{"formula": "Hf5Zr2C7", "sg": "I4/mmm", "case": "-2% biaxial strain in the (001) plane", "xc": "DFT-PBEsol", "out-of-plane strain ε⊥ for the (001) orientation [%]": 0.807}